Calculated properties

## trigonal La3Rh2PtSn3 (#157)
rSCAN results
near-Fermi-level density of states (DOS, window half-width ≈ 0.4 eV): 0.496 states/eV per atom

## Ti2Te (I4/mmm), Hf substituting for Ti, 1 in 18
DFT-r2SCAN results
near-Fermi-level density of states (DOS, window half-width ≈ 0.4 eV): 0.807 states/eV per atom

## orthorhombic Ag2GeSiTe4 (#42), Sn incorporated on the Si sublattice, doped with 16.7% tin
DFT-r2SCAN results
near-Fermi-level density of states (DOS, window half-width ≈ 0.4 eV): 0.110 states/eV per atom

## tetragonal Fe13Co2Ir (#123)
DFT-r2SCAN results
near-Fermi-level density of states (DOS, window half-width ≈ 0.4 eV): 0.551 states/eV per atom
spin polarization ratio near the Fermi energy: -39.66 %
G_VRH: 90.65 GPa
Young's modulus (Voigt–Reuss–Hill average): 235.5 GPa
elastic modulus C11: 277.7 GPa
elastic modulus C12: 152.8 GPa

## monoclinic PdPtNi2Si4 (#6)
DFT-HSE06 results
near-Fermi-level density of states (DOS, window half-width ≈ 0.4 eV): 0.241 states/eV per atom
highest phonon frequency at q = 0 for the cell used in the calculation: 411.4 cm-1

## hexagonal Mg3RuPd2In3 (#189)
HISS results
near-Fermi-level density of states (DOS, window half-width ≈ 0.4 eV): 0.274 states/eV per atom

## WCr2BiO8 (Cmmm), neutral W-on-Cr antisite, 24-atom cell
DFT-HSE06 results
near-Fermi-level density of states (DOS, window half-width ≈ 0.4 eV): 0.040 states/eV per atom
spin polarization ratio near the Fermi energy: -46.41 %
total spin moment per cell: 8 μ_B
maximum local spin moment: 2.539 μ_B

## La2ScPt2 (P4/mbm), Zn substituting for Pt, 1 in 12
DFT (LDA) results
near-Fermi-level density of states (DOS, window half-width ≈ 0.4 eV): 1.118 states/eV per atom

## hexagonal Nb (columbium) (#194), substitutional vanadium impurity (16-fold site), 1-in-36 replacement
DFT-PBEsol results
near-Fermi-level density of states (DOS, window half-width ≈ 0.4 eV): 0.867 states/eV per atom

## tetragonal CaCu2Zn2 (#139)
DFT-r2SCAN results
near-Fermi-level density of states (DOS, window half-width ≈ 0.4 eV): 0.418 states/eV per atom

## monoclinic LaCrOSe2 (#12), Pt incorporated on the Cr sublattice (12-fold site), 1-in-6 replacement
MS-PBEl results
near-Fermi-level density of states (DOS, window half-width ≈ 0.4 eV): 0.152 states/eV per atom
spin polarization ratio near the Fermi energy: 3.15 %
total spin moment per cell: 15.58 μ_B
maximum local spin moment: 3.047 μ_B

## orthorhombic Lu3Sc3Al2N (#42)
DFT-r2SCAN results
near-Fermi-level density of states (DOS, window half-width ≈ 0.4 eV): 0.793 states/eV per atom
G_VRH: 53.19 GPa
Young's modulus (Voigt–Reuss–Hill average): 130.1 GPa
E_mix (ref. Sc6Al2N and Lu6Al2N, both Fm-3m): 6.824 meV per atom
ν_VRH: 0.223
longitudinal wave speed c_L in a polycrystal: 4.799 km s⁻¹

## Ti4Nb3Pd (Pmmm), neutral Pd-on-Nb antisite (site 1 of 2), 32-atom cell
HSEsol results
near-Fermi-level density of states (DOS, window half-width ≈ 0.4 eV): 1.065 states/eV per atom

## V6Nb (R-3)
DFT-r2SCAN results
near-Fermi-level density of states (DOS, window half-width ≈ 0.4 eV): 1.490 states/eV per atom

## MoSi2-type Ti2Pd (I4/mmm), V substituting for Ti, 25% V
rev-vdW-DF2 results
near-Fermi-level density of states (DOS, window half-width ≈ 0.4 eV): 1.060 states/eV per atom

## TiMo3Te8 (P-6m2), neutral Mo vacancy (site 2 of 2), 36-atom cell
DFT (LDA) results
near-Fermi-level density of states (DOS, window half-width ≈ 0.4 eV): 0.577 states/eV per atom

## hexagonal Hf4SnC2As (#187), neutral vacancy on the Hf sublattice (site 1 of 2), 32-atom supercell
MS-B86bl results
near-Fermi-level density of states (DOS, window half-width ≈ 0.4 eV): 0.392 states/eV per atom

## cubic TaIrCo4 (#216)
DFT (LDA) results
near-Fermi-level density of states (DOS, window half-width ≈ 0.4 eV): 1.517 states/eV per atom
spin polarization ratio near the Fermi energy: -42.21 %
maximum local spin moment: 1.100 μ_B

## tetragonal In2BSb3 (#119), S incorporated on the Sb sublattice (next to 2 B), 1-in-15 replacement
DFT-HSE06 results
remark: doubtful: a missing or small moment may come from starting with too little spin, or none
near-Fermi-level density of states (DOS, window half-width ≈ 0.4 eV): 0.122 states/eV per atom

## tetragonal Au2In (#139), Ni incorporated on the Au sublattice, 1-in-18 replacement
DFT-r2SCAN results
near-Fermi-level density of states (DOS, window half-width ≈ 0.4 eV): 0.335 states/eV per atom

## rhombohedral Nb3C2 (#167), neutral H at an interstitial site, 40-atom supercell
r2SCAN-L results
near-Fermi-level density of states (DOS, window half-width ≈ 0.4 eV): 0.432 states/eV per atom

## monoclinic RhAgP2O8 (#12)
DFT-r2SCAN results
near-Fermi-level density of states (DOS, window half-width ≈ 0.4 eV): 0.423 states/eV per atom
spin polarization ratio near the Fermi energy: -21.22 %
maximum local spin moment: 0.440 μ_B

## tetragonal Hf2Ge (#140), Mg incorporated on the Ge sublattice, 1-in-8 replacement
DFT-r2SCAN results
near-Fermi-level density of states (DOS, window half-width ≈ 0.4 eV): 0.495 states/eV per atom

## tetragonal Nb3Au (#123), Cu incorporated on the Au sublattice, 1-in-8 replacement
DFT-HSE06 results
near-Fermi-level density of states (DOS, window half-width ≈ 0.4 eV): 0.740 states/eV per atom

## rhombohedral TaS2 (tantalum disulphide) (#166), Pt incorporated on the Ta sublattice, 1-in-8 replacement
rVV10 results
near-Fermi-level density of states (DOS, window half-width ≈ 0.4 eV): 0.504 states/eV per atom

## Ge2MnSe4 (R-3m), Re substituting for Mn, 1 in 4
DFT (LDA) results
near-Fermi-level density of states (DOS, window half-width ≈ 0.4 eV): 0.392 states/eV per atom
spin polarization ratio near the Fermi energy: 15.54 %
total spin moment per cell: 10.84 μ_B
maximum local spin moment: 3.772 μ_B

## orthorhombic La2Rh3AuSb4 (#21), Zr incorporated on the La sublattice, 1-in-6 replacement
DFT-r2SCAN results
near-Fermi-level density of states (DOS, window half-width ≈ 0.4 eV): 0.421 states/eV per atom

## rhombohedral Mg3Y2Cu (#166), Co incorporated on the Cu sublattice, 1-in-4 replacement
WC results
near-Fermi-level density of states (DOS, window half-width ≈ 0.4 eV): 0.981 states/eV per atom

## tetragonal HfPd14Ag (#123), neutral Hf on the Pd site (site 2 of 5), 32-atom supercell
DFT-r2SCAN results
remark: doubtful
near-Fermi-level density of states (DOS, window half-width ≈ 0.4 eV): 0.871 states/eV per atom

## A15 Nb3Ge (Pm-3n), Ir substituting for Ge, 6.25% Ir
DFT-HSE06 results
near-Fermi-level density of states (DOS, window half-width ≈ 0.4 eV): 0.770 states/eV per atom

## rhombohedral Sc4AuAg2In (#166), neutral vacancy on the Au sublattice, 32-atom supercell
HSEsol results
near-Fermi-level density of states (DOS, window half-width ≈ 0.4 eV): 0.569 states/eV per atom

## A15 Ta3Au (Pm-3n), Hf substituting for Ta, 1 in 24
DFT-PBEsol results
remark: doubtful: the average over energy may be far from the value at the Fermi level itself, and can even change the other way
near-Fermi-level density of states (DOS, window half-width ≈ 0.4 eV): 1.082 states/eV per atom